tetragonal NiCo5 (No. 123) by LDA -> density of states within about 0.2 eV of the Fermi level 1.175 states/eV per atom, spin polarisation near the Fermi level -71.06 %, largest spin moment on one atom 1.642 μB
orthorhombic silicon(IV) sulfide, -1.5% uniaxial strain parallel to [010] by HSE06+BSE -> binding energy of the lowest direct exciton 0.951 eV, refractive index at 589 nm with excitons 2.233
CuAg (P-6m2), on the lattice of PdAg by GGA-PBEsol (remark: without LO-TO splitting) -> highest zone-center phonon 153 cm-1
rhombohedral titanium(III) phosphide (No. 160) by WC -> density of states within about 0.2 eV of the Fermi level 0.364 states/eV per atom, mean Fermi velocity 2.680 10⁵ m/s
tetragonal GaLaCa2N (No. 123) by GGA-PBEsol -> formation energy -0.76 eV/atom
YTlTe2 (R-3m) by HSE -> calculated smallest direct gap 1.996 eV
tetragonal Y2MgSiN4 (No. 121) by r2SCAN+D3(BJ)-ATM -> formation energy -1.38 eV/atom
Cs2SrCdCl6 (Fm-3m), +0.8% biaxial strain in the (110) plane by r²SCAN -> calculated band gap 4.86 eV
cubic IrZrLiSi (No. 216) by HSE -> calculated band gap 2.18 eV
HfRhPdSn (F-43m) by GGA-PBEsol -> volume 17.0 Å³/atom
Al2B3N5 (R3m), at 20 GPa by SCAN0 -> calculated smallest direct gap 6.208 eV
monoclinic ordered CaHf0.5Zr0.5Sb0.5P1.5 (No. 6), biaxially strained by -0.5% in the (001) plane by HSE03+SOC -> calculated band gap 0.00 eV
tetragonal KCsSe (No. 131) by r²SCAN -> formation energy -1.24 eV/atom
tetragonal ordered Si0.5Ge0.5 (No. 115), +3% strain along [100], no Poisson relaxation by GGA-PBEsol (remark: doubtful: the gap is so narrow that the bands may be crossed or inverted) -> calculated band gap 0.12 eV [experiment: Si0.5Ge0.5 (alloy, amorphous): optical gap 1.45 eV (film, hydrogenated a-Si,Ge:H, about 50 at.% Ge, glow discharge, Tauc plot)]
tetragonal Al3Mo8B (No. 89) by MS1 -> volume 14.5 Å³/atom
monoclinic ZrHf2S2Te2Se2 (No. 12) by HSE03 -> density of states within about 0.4 eV of the Fermi level 0.132 states/eV per atom
orthorhombic Mo2WVSi8 (No. 47) by GGA-PBEsol -> lowest optical phonon at the zone centre (negative if imaginary) 161.2 cm⁻¹, electron-phonon coupling constant λ 0.212, electrons' mean free path at 300 K 9.496 nm
L21 AlCo2Ti, +1% uniaxial strain parallel to [110] by r²SCAN -> magnetic moment 0.25 μB/atom [experiment: unstrained AlCo2Ti (L2_1, Fm-3m): saturation moment per atom 0.177 μB]
monoclinic ordered Zr0.5Ti0.5Te2 (No. 12), 2 GPa by r2SCAN+D3(BJ) -> lattice constant a 14.48 Å, lattice constant b 3.823 Å, lattice constant c 6.654 Å, density 6.579 g/cm³, mean distance to the nearest neighbour 2.788 Å, shortest distance from Ti to its first shell of neighbours 2.774 Å
tetragonal HfSc2Mg (No. 123) by GGA-PBEsol -> bulk modulus 62 GPa
Y2S2Te (P-3m1) by PET-OMat-S (machine-learned potential) -> shear modulus (Hill average) 21.75 GPa, Young's modulus (Hill average) 58.10 GPa, elastic constant C11 84.95 GPa, elastic constant C12 51.91 GPa, elastic constant C13 43.19 GPa, elastic constant C33 84.31 GPa
tetragonal AgNiTi2 (No. 123) by vdW-DF-cx -> density of states within about 0.2 eV of the Fermi level 1.244 states/eV per atom, mean Fermi velocity 2.793 10⁵ m/s
trigonal CdSr2O3 (No. 164) by PET-MAD-S 1.6 (machine-learned potential) -> mean lattice thermal conductivity at 300 K 4.327 W/(m K), lattice thermal conductivity across the c axis at 300 K 4.657 W/(m K), lattice thermal conductivity along the c axis at 300 K 3.667 W/(m K), mean lattice thermal conductivity at 300 K with a single isotope of each element 4.351 W/(m K)
tetragonal Ga2AgAsTe2 (No. 119) by GGA-PBEsol -> elastic constant C44 25.98 GPa, Poisson's ratio (Hill average) 0.329, longitudinal speed of sound in a polycrystal 3.749 km/s, transverse speed of sound in a polycrystal 1.892 km/s, elastic Debye temperature 209.6 K